DFT results

Holes in Nb2Ru3Sn2 (R3m) was studied in HSE06 + SOC, where its S at carrier concentration 1e+18 cm⁻³ and T = 300 K equals 547 μV/K, its S at carrier concentration 1e+19 cm⁻³ and T = 300 K equals 355 μV/K, its S at carrier concentration 1e+20 cm⁻³ and T = 300 K equals 192 μV/K and its S at carrier concentration 1e+21 cm⁻³ and T = 300 K equals 52 μV/K.
N-type conduction in MgCu$_2$SiS$_4$ (Pmn2$_1$) was studied in r2SCAN + SOC, where its S at carrier concentration 1e+18 cm⁻³ and T = 300 K equals -339 μV/K, its S at carrier concentration 1e+19 cm⁻³ and T = 300 K equals -166 μV/K, its S at carrier concentration 1e+20 cm⁻³ and T = 300 K equals -121 μV/K and its S at carrier concentration 1e+21 cm⁻³ and T = 300 K equals -58 μV/K.
Within HSE06 + SOC, free holes in GaAlP$_2$ (gallium aluminum phosphide) (R3m) is found to have a S at carrier concentration 1e+18 cm⁻³ and T = 300 K of 534 μV/K, a S at carrier concentration 1e+19 cm⁻³ and T = 300 K of 341 μV/K, a S at carrier concentration 1e+20 cm⁻³ and T = 300 K of 170 μV/K and a S at carrier concentration 1e+21 cm⁻³ and T = 300 K of 52 μV/K.
Within r2SCAN + SOC, free holes in Bi$_2$O$_6$Se (Ccce) is found to have a S at carrier concentration 1e+18 cm⁻³ and T = 300 K of 680 μV/K, a S at carrier concentration 1e+19 cm⁻³ and T = 300 K of 482 μV/K, a S at carrier concentration 1e+20 cm⁻³ and T = 300 K of 284 μV/K and a S at carrier concentration 1e+21 cm⁻³ and T = 300 K of 97 μV/K.
Holes in Na3P3O6N3H3·H2O (C2) was studied in r2SCAN + SOC (remark: The holes are so heavy that they may hop rather than move in bands, which the calculation assumes), where its S at carrier concentration 1e+18 cm⁻³ and T = 300 K equals 739 μV/K, its S at carrier concentration 1e+19 cm⁻³ and T = 300 K equals 540 μV/K, its S at carrier concentration 1e+20 cm⁻³ and T = 300 K equals 341 μV/K and its S at carrier concentration 1e+21 cm⁻³ and T = 300 K equals 130 μV/K.
Within hybrid DFT (HSE06), hole carriers in cubic Rh3DyC (Pm-3m, #221) is found to have a S at carrier concentration 1e+18 cm⁻³ and T = 300 K of -6 μV/K, a S at carrier concentration 1e+19 cm⁻³ and T = 300 K of -6 μV/K, a S at carrier concentration 1e+20 cm⁻³ and T = 300 K of -6 μV/K and a S at carrier concentration 1e+21 cm⁻³ and T = 300 K of 17 μV/K.
Holes in BaBi2Ta2O9 (I4/mmm) was studied in r2SCAN + SOC, where its S at carrier concentration 1e+18 cm⁻³ and T = 300 K equals 647 μV/K, its S at carrier concentration 1e+19 cm⁻³ and T = 300 K equals 449 μV/K, its S at carrier concentration 1e+20 cm⁻³ and T = 300 K equals 258 μV/K and its S at carrier concentration 1e+21 cm⁻³ and T = 300 K equals 89 μV/K.
Within HSE06 + SOC, holes in Tl2BeF4 (Pnma) (remark: The holes are so heavy that they may hop rather than move in bands, which the calculation assumes) is found to have a S at carrier concentration 1e+18 cm⁻³ and T = 300 K of 751 μV/K, a S at carrier concentration 1e+19 cm⁻³ and T = 300 K of 553 μV/K, a S at carrier concentration 1e+20 cm⁻³ and T = 300 K of 354 μV/K and a S at carrier concentration 1e+21 cm⁻³ and T = 300 K of 158 μV/K.
Free holes in Cs$_2$KRhF$_6$ (cesium potassium rhodium fluoride) (Fm$\bar{3}$m) was studied in r2SCAN + SOC (remark: The holes are so heavy that they may hop rather than move in bands, which the calculation assumes), where its S at carrier concentration 1e+18 cm⁻³ and T = 300 K equals 811 μV/K, its S at carrier concentration 1e+19 cm⁻³ and T = 300 K equals 613 μV/K, its S at carrier concentration 1e+20 cm⁻³ and T = 300 K equals 414 μV/K and its S at carrier concentration 1e+21 cm⁻³ and T = 300 K equals 208 μV/K.
Electrons in NaYTiO4 (Pbcm) was studied in r2SCAN + SOC, where its S at carrier concentration 1e+18 cm⁻³ and T = 300 K equals -570 μV/K, its S at carrier concentration 1e+19 cm⁻³ and T = 300 K equals -372 μV/K, its S at carrier concentration 1e+20 cm⁻³ and T = 300 K equals -176 μV/K and its S at carrier concentration 1e+21 cm⁻³ and T = 300 K equals -30 μV/K.
Free holes in beta-PtO$_2$ was studied in HSE06 + SOC, where its S at carrier concentration 1e+18 cm⁻³ and T = 300 K equals 730 μV/K, its S at carrier concentration 1e+19 cm⁻³ and T = 300 K equals 532 μV/K, its S at carrier concentration 1e+20 cm⁻³ and T = 300 K equals 337 μV/K and its S at carrier concentration 1e+21 cm⁻³ and T = 300 K equals 160 μV/K.
Within HSE06 + SOC, n-type conduction in TiGeO$_4$ (I$\bar{4}$m2) is found to have a S at carrier concentration 1e+18 cm⁻³ and T = 300 K of -612 μV/K, a S at carrier concentration 1e+19 cm⁻³ and T = 300 K of -414 μV/K, a S at carrier concentration 1e+20 cm⁻³ and T = 300 K of -216 μV/K and a S at carrier concentration 1e+21 cm⁻³ and T = 300 K of -46 μV/K.
N-type conduction in CsH$_5$P$_2$O$_6$ (C2/c) was studied in r2SCAN + SOC, where its S at carrier concentration 1e+18 cm⁻³ and T = 300 K equals -574 μV/K, its S at carrier concentration 1e+19 cm⁻³ and T = 300 K equals -378 μV/K, its S at carrier concentration 1e+20 cm⁻³ and T = 300 K equals -192 μV/K and its S at carrier concentration 1e+21 cm⁻³ and T = 300 K equals -69 μV/K.
Free holes in SnGeO$_3$ (R$\bar{3}$) was studied in HSE06 + SOC, where its S at carrier concentration 1e+18 cm⁻³ and T = 300 K equals 404 μV/K, its S at carrier concentration 1e+19 cm⁻³ and T = 300 K equals 214 μV/K and its S at carrier concentration 1e+20 cm⁻³ and T = 300 K equals 70 μV/K.
Free holes in Na$_2$SiO$_3$ (Cmc2$_1$) was studied in r2SCAN + SOC, where its S at carrier concentration 1e+18 cm⁻³ and T = 300 K equals 770 μV/K, its S at carrier concentration 1e+19 cm⁻³ and T = 300 K equals 572 μV/K, its S at carrier concentration 1e+20 cm⁻³ and T = 300 K equals 375 μV/K and its S at carrier concentration 1e+21 cm⁻³ and T = 300 K equals 191 μV/K.
Within r2SCAN + SOC, n-type conduction in Bi$_2$MoO$_6$ (bismuth molybdenum oxide) (Cmce) (remark: The undoped crystal's own electrons and holes change the coefficient by 10 μV/K or more up to 10¹⁹ per cm³ at 600 K and up to 10¹⁹ at 900 K, and the second set's often at heavier doping and lower temperature too. Those values hang on the gap, and on giving electrons and holes the same relaxation time. r2SCAN usually makes a gap too narrow. HSE06 gives these bands a gap of 1.02 eV) is found to have a S at carrier concentration 1e+18 cm⁻³ and T = 300 K of -465 μV/K, a S at carrier concentration 1e+19 cm⁻³ and T = 300 K of -268 μV/K and a S at carrier concentration 1e+20 cm⁻³ and T = 300 K of -86 μV/K.
N-type conduction in Na$_3$TlO$_2$ (sodium thallium oxide) (Pnma) was studied in HSE06 + SOC, where its S at carrier concentration 1e+18 cm⁻³ and T = 300 K equals -522 μV/K, its S at carrier concentration 1e+19 cm⁻³ and T = 300 K equals -325 μV/K, its S at carrier concentration 1e+20 cm⁻³ and T = 300 K equals -144 μV/K and its S at carrier concentration 1e+21 cm⁻³ and T = 300 K equals -27 μV/K.
Within r2SCAN + SOC, free holes in Tl$_2$CdSnTe$_4$ (thallium cadmium tin telluride) (I$\bar{4}$2m) (remark: The undoped crystal's own electrons and holes change the coefficient by 10 μV/K or more up to 10¹⁸ per cm³ at 600 K and up to 10¹⁹ at 900 K, and the second set's often at heavier doping and lower temperature too. Those values, of which some even have their sign reversed, hang on the gap, and on giving electrons and holes the same relaxation time. r2SCAN usually makes a gap too narrow. HSE06 gives these bands a gap of 0.68 eV) is found to have a S at carrier concentration 1e+18 cm⁻³ and T = 300 K of 408 μV/K, a S at carrier concentration 1e+19 cm⁻³ and T = 300 K of 216 μV/K, a S at carrier concentration 1e+20 cm⁻³ and T = 300 K of 69 μV/K and a S at carrier concentration 1e+21 cm⁻³ and T = 300 K of 35 μV/K.
Within r2SCAN + SOC, n-type conduction in VNaO$_2$F$_2$ (P2$_1$) is found to have a S at carrier concentration 1e+18 cm⁻³ and T = 300 K of -782 μV/K, a S at carrier concentration 1e+19 cm⁻³ and T = 300 K of -583 μV/K, a S at carrier concentration 1e+20 cm⁻³ and T = 300 K of -385 μV/K and a S at carrier concentration 1e+21 cm⁻³ and T = 300 K of -185 μV/K.
Electrons in Sr2(SeO4)F2 (C2/c) was studied in r2SCAN + SOC, where its S at carrier concentration 1e+18 cm⁻³ and T = 300 K equals -437 μV/K, its S at carrier concentration 1e+19 cm⁻³ and T = 300 K equals -244 μV/K, its S at carrier concentration 1e+20 cm⁻³ and T = 300 K equals -87 μV/K and its S at carrier concentration 1e+21 cm⁻³ and T = 300 K equals -21 μV/K.
N-type conduction in NdSF (P4/nmm) was studied in r2SCAN + SOC, where its S at carrier concentration 1e+18 cm⁻³ and T = 300 K equals -390 μV/K, its S at carrier concentration 1e+19 cm⁻³ and T = 300 K equals -200 μV/K and its S at carrier concentration 1e+20 cm⁻³ and T = 300 K equals -61 μV/K.
Free holes in K$_2$OHBr (P2$_1$/m) was studied in r2SCAN + SOC (remark: The holes are so heavy that they may hop rather than move in bands, which the calculation assumes), where its S at carrier concentration 1e+18 cm⁻³ and T = 300 K equals 778 μV/K, its S at carrier concentration 1e+19 cm⁻³ and T = 300 K equals 579 μV/K, its S at carrier concentration 1e+20 cm⁻³ and T = 300 K equals 383 μV/K and its S at carrier concentration 1e+21 cm⁻³ and T = 300 K equals 198 μV/K.
Within HSE06 + SOC, free holes in ScAl$_3$N$_4$ (scandium aluminum nitride) (Cm) is found to have a S at carrier concentration 1e+18 cm⁻³ and T = 300 K of 774 μV/K, a S at carrier concentration 1e+19 cm⁻³ and T = 300 K of 576 μV/K, a S at carrier concentration 1e+20 cm⁻³ and T = 300 K of 378 μV/K and a S at carrier concentration 1e+21 cm⁻³ and T = 300 K of 186 μV/K.
Within HSE06 + SOC, holes in CaTe3O8 (C2/c) is found to have a S at carrier concentration 1e+18 cm⁻³ and T = 300 K of 683 μV/K, a S at carrier concentration 1e+19 cm⁻³ and T = 300 K of 485 μV/K, a S at carrier concentration 1e+20 cm⁻³ and T = 300 K of 287 μV/K and a S at carrier concentration 1e+21 cm⁻³ and T = 300 K of 92 μV/K.